Calculated properties

## diffusion of the interstitial B along the Σ7 (321)[-111] symmetric tilt grain boundary in CsCl-type NiAl
r2SCAN results
remark: not checked against measurements
migration barrier (along [-111]): 1.03 eV
migration barrier (along [1-45]): 2.38 eV
migration barrier in the easiest direction minus the bulk's: 0.78 eV
migration barrier in the easiest direction minus the bulk's, plus the segregation energy: -2.03 eV

## aluminium (Al) [Fm$\bar{3}$m], vacancy-mediated migration of ruthenium, on the Al sublattice, in a pair with one Al vacancy
r2SCAN results
remark: not checked against measurements
migration barrier (in all three dimensions): 2.12 eV
top of the highest hop in which the guest moves (above the lowest guest-vacancy pair): 2.12 eV
solute-vacancy binding energy (positive if they attract): -0.01 eV

## zirconium disilicide (ZrSi$_2$) [Cmcm], vacancy-mediated migration of indium, Si-site substitution with a V_Si partner, c < a < b setting
RPBE on r2SCAN geometries results
remark: not checked against measurements; activation energies built on it missed their lab check
migration barrier (within the (010) plane): 0.96 eV
upper bound on the migration barrier (in all three dimensions): 2.27 eV
top of the highest hop in which the guest moves (above the lowest guest-vacancy pair): 0.43 eV

## AlCTa$_2$ [P6$_3$/mmc], cadmium hopping between interstitial positions
r2SCAN results
remark: not checked against measurements
migration barrier (within the (001) plane): 0.16 eV
upper bound on the migration barrier (in all three dimensions): 11.31 eV
solution energy at the highest saddle (against bulk Cd): 3.34 eV

## diffusion of the pair of substitutional S and a vacancy on Al sites along the Σ5 (310)[001] symmetric tilt grain boundary in CsCl-type RhAl
r2SCAN results
remark: not checked against measurements
migration barrier (along [001]): 1.65 eV
migration barrier (along [1-30]): 4.42 eV
migration barrier in the easiest direction minus the bulk's: -0.46 eV
migration barrier in the easiest direction minus the bulk's, plus the segregation energy: -3.06 eV

## WC [P-6m2], Cd migration by the interstitial mechanism
RPBE on r2SCAN geometries results
remark: not checked against measurements
migration barrier (within the (001) plane): 1.43 eV
upper bound on the migration barrier (in all three dimensions): 4.04 eV
solution energy at the highest saddle (against bulk Cd): 15.77 eV
energy of the true interstitial above the lowest form, where it takes a host atom's site: 0.56 eV
migration barrier as a true interstitial, never resting on a host atom's site: 3.76 eV

## θ-aluminum(III) oxide, potassium hopping between interstitial positions, path: the lowest for long-range travel along one line, charge +1
PBEsol results
remark: not checked against measurements
migration barrier: 0.72 eV
migration volume (positive if pressure raises the barrier): 3.0 Å³
slope of the migration barrier with tensile biaxial strain in the (001) plane: -365 meV/%
slope of the migration barrier with tensile strain under uniaxial stress along [100]: -128 meV/%

## iridium monosilicide (IrSi) [Pnma], vacancy-mediated migration of copper, Ir-substitutional, in a pair with V_Ir, axes chosen so that c > a > b
RPBE on r2SCAN geometries results
remark: not checked against measurements; an upper bound; activation energies built on it missed their lab check
migration barrier (along [010]): 2.81 eV
upper bound on the migration barrier (in all three dimensions): 2.88 eV
top of the highest hop in which the guest moves (above the lowest guest-vacancy pair): 2.24 eV